First-principles data

## CoFe3Mn2 in C2/m, +1.6% biaxial strain in the (001) plane
PBEsol results
remark: doubtful
magnetic moment: 0.17 μ_B/atom

## Au3Cu2 in R-3m
MACE-MPA-0 (machine-learned potential) results
remark: without LO-TO splitting
ω_max(Γ): 219 cm^-1

## Lu2NbO8Ta in P2
r2SCAN results
50th-percentile optical transition energy: 8.971 eV

## Ag2ZnSiTe4 in I-4, on the lattice of Na2ZnSiTe4
r2SCAN results
calculated energy gap: 0.61 eV

## CsIF2 in P63/mmc
BEEF-vdW results
ΔEf: -2.08 eV atom⁻¹

## Al4SiSnTe2 in I-4, +1% biaxial strain in the (001) plane
r2SCAN results
E_strain: 1.427 meV/atom
mean in-plane stress (negative in compression): 0.805 GPa

## SrSiVSbO8 in P3
r2SCAN results
ΔEf: -2.36 eV atom⁻¹

## AsCa2H in P4/nmm
HSE06 results
ΔEf: -1.03 eV atom⁻¹

## AlFeNiTi in F-43m
HSE06 results
remark: doubtful
magnetic moment: 0.25 μ_B/atom

## AuZn5 in F-43m
PBEsol results
remark: doubtful: two programs disagree under PBEsol
refractive index at 193 nm: 0.552

## Cu2HgSe4Si in I-42m
MACE-MPA-0 (machine-learned potential) results
bulk modulus B: 57 GPa

## IrRhSi2 in P2_1/m, +0.5% biaxial strain in the (010) plane
OFR2 results
remark: doubtful: the average over energy may be far from the value at the Fermi level itself, and can even change the other way
density of states within about 0.2 eV of the Fermi energy: 0.336 states/eV per atom

## Br2I2PbRb2 in I4/mmm
PBEsol results
CBM effective mass: 0.24 m_0

## Ge3Sn in I-42d
PBEsol results
ΔEf: 0.02 eV atom⁻¹

## CrIrMn2 in Fm-3m
MS-PBEl results
remark: doubtful
calculated energy gap: 0.00 eV

## Ag2HgBr2I2 in P1
GFN1-xTB (tight binding) results
CBM effective mass: 0.42 m_0